Within r2SCAN+D3(BJ), Pt3HfS8 (P-3m1) is found to have a lowest zone-center optical phonon frequency (negative if imaginary) of 21.60 cm^-1.